We ran ensemble Monte Carlo (on r2SCAN's valleys corrected by HSE06) on CuPt-ordered InGaP2 [R3m] (bands: hse06, direction: fastest, kelvin: 300, field: 20, length: 50) and found that its mean velocity of electrons over their first 50 nm at 20 kV/cm is 1.90 10⁷ cm/s and its electron mobility along the field by Monte Carlo is 3800 cm²/(V s). When InSe2 [#12] is calculated with ensemble Monte Carlo (on r2SCAN's valleys corrected by HSE06) (remark: with imaginary phonons left out), the mean velocity of electrons over their first 50 nm at 20 kV/cm is 0.89 10⁷ cm/s and the drift velocity of electrons at 20 kV/cm is 0.99 10⁷ cm/s.